## free-standing Hf0.5Zr0.5O2 slab (parent phase: antipolar orthorhombic Pbca, orientation: (010), cation layers: 6), indexing cell: 10.0 × 5.2 × 5.1 Å, cation order: alternating Hf/Zr planes, HF coverage: 2 per 51 Å² cell on each face
r2SCAN+rVV10 results
remark: not checked against measurements; sensitive to the arrangement of H
average bond length of 2-fold coordinated F at the surface with the lower vacuum level: 2.13 Å
average QTAIM atomic charge of F coordinated to 2 cations at the surface with the lower vacuum level: -0.76 e
average bond length of 2-fold coordinated O at the surface with the lower vacuum level: 1.98 Å
average QTAIM atomic charge of O coordinated to 2 cations at the surface with the lower vacuum level: -1.26 e
average bond length of 3-fold coordinated O at the surface with the lower vacuum level: 2.11 Å
average QTAIM atomic charge of O coordinated to 3 cations at the surface with the lower vacuum level: -1.33 e